{"formula": "Ba3Au", "sg": "Cmcm", "case": "(110) surface, 12.6 Å film", "xc": "r2SCAN", "surface energy [J/m²]": 0.45}
{"formula": "IrRhZnAl", "sg": "F-43m", "case": "(110) face, 10.5 Å thick film", "xc": "PET-OMAD-S (machine-learned potential)", "surface energy [J/m²]": 2.10}
{"formula": "Mg2AgGaS4", "sg": "I-42m", "case": "(100) face, 14.2 Å thick film", "xc": "LDA", "remark": "doubtful: it includes the strain energy of another functional's geometry", "surface energy [J/m²]": 1.04}
{"formula": "Pb5SSe4", "sg": "I4/m", "case": "(110) surface, 13.6 Å film", "xc": "WC", "remark": "doubtful: it includes the strain energy of another functional's geometry", "surface energy [J/m²]": 0.40}
{"formula": "SrAg2Te2", "sg": "C2/c", "case": "(001) surface, 13.5 Å film", "xc": "r2SCAN+D3(BJ)-ATM", "surface energy [J/m²]": 0.24}
{"formula": "Co2Pt", "sg": "I41/amd", "case": "(001) face, 11.0 Å thick film", "xc": "PET-OMat-S (machine-learned potential)", "surface energy [J/m²]": 1.96}
{"formula": "Hf3Pd2In3", "sg": "P-62m", "case": "(10-10) face, 19.3 Å thick film", "xc": "r2SCAN", "surface energy [J/m²]": 1.72}
{"formula": "Ag2CdSiSeTe3", "sg": "Cm", "case": "(010) face, 4.4 Å thick film", "xc": "PET-OMat-S+D3(BJ) (machine-learned potential)", "surface energy [J/m²]": 0.43}
{"formula": "CrBr2", "sg": "P42/mnm", "case": "(001) face, 9.4 Å thick film", "xc": "SevenNet-0 (machine-learned potential)", "surface energy [J/m²]": 0.46}
{"formula": "BaPd2InGe", "sg": "P4/nmm", "case": "(100) face, 6.7 Å thick film", "xc": "PBEsol", "surface energy [J/m²]": 0.82}
{"formula": "SrPdSi", "sg": "P213", "case": "(001) face, 6.5 Å thick film", "xc": "LDA", "remark": "doubtful: it includes the strain energy of another functional's geometry", "surface energy [J/m²]": 1.22}
{"formula": "K2HgTe2", "sg": "C2/m", "case": "(001) face, 8.4 Å thick film", "xc": "r2SCAN", "surface energy [J/m²]": 0.10}
{"formula": "YB4", "sg": "P4/mbm", "case": "(101) face, 3.5 Å thick film", "xc": "optB88-vdW", "remark": "doubtful: it includes the strain energy of another functional's geometry", "surface energy [J/m²]": 2.59}
{"formula": "ordered GaAs0.4Sb0.6", "sg": "I-4m2", "case": "(100) face, 4.2 Å thick film", "xc": "PET-MAD-S 1.6 (machine-learned potential)", "surface energy [J/m²]": 0.49}
{"formula": "triclinic CuWO4", "case": "(100) face, 13.9 Å thick film", "xc": "r2SCAN", "remark": "not the ground state", "surface energy [J/m²]": 3.00}
{"formula": "InAl2P2Sb", "sg": "P3m1", "case": "(11-20) face, 4.1 Å thick film", "xc": "SevenNet-0 (machine-learned potential)", "surface energy [J/m²]": 0.38}
{"formula": "Ca2ZrO4", "sg": "Pbam", "case": "(010) face, 19.6 Å thick film", "xc": "SCAN+rVV10", "remark": "doubtful: it includes the strain energy of another functional's geometry", "surface energy [J/m²]": 1.45}
{"formula": "VP4", "sg": "C2/c", "case": "(001) face, 10.8 Å thick film", "xc": "LDA", "remark": "doubtful: it includes the strain energy of another functional's geometry", "surface energy [J/m²]": 1.23}
{"formula": "Ca2NCl", "sg": "P63/mmc", "case": "(11-20) face, 5.4 Å thick film", "xc": "r2SCAN+D3(BJ)", "remark": "doubtful: it includes the strain energy of another functional's geometry", "surface energy [J/m²]": 1.23}
{"formula": "NiAuSn2", "sg": "Pmmn", "case": "(100) surface, 5.8 Å film", "xc": "HSE06", "remark": "doubtful: it includes the strain energy of another functional's geometry", "surface energy [J/m²]": 0.72}
{"formula": "CoTi2S4", "sg": "C2/m", "case": "(100) face, 11.0 Å thick film", "xc": "HSE06", "remark": "doubtful: it includes the strain energy of another functional's geometry", "surface energy [J/m²]": 1.94}
{"formula": "Be2ZnTe3", "sg": "Cc", "case": "(010) face, 6.1 Å thick film", "xc": "HISS+SOC", "remark": "doubtful: it includes the strain energy of another functional's geometry", "surface energy [J/m²]": 0.41}
{"formula": "rammelsbergite (NiAs2)", "sg": "Pnnm", "case": "(100) surface, 11.8 Å film", "xc": "PET-OMat-S (machine-learned potential)", "surface energy [J/m²]": 1.20}
{"formula": "La2AsSe", "sg": "I41/amd", "case": "(001) face, 6.1 Å thick film", "xc": "r2SCAN+SOC", "surface energy [J/m²]": 0.64}